First-principles data

* an O vacancy with added F near the interface of amorphous ZrO2 on amorphous Al2O3, 0.9 Å into the amorphous Al2O3 from interface 1: r2SCAN (remark: one site in one model; the glass itself may hold the carrier; the same calculation in HSE06 missed its lab check) +1/0 CTL referenced to the VBM of amorphous ZrO2 3.90 eV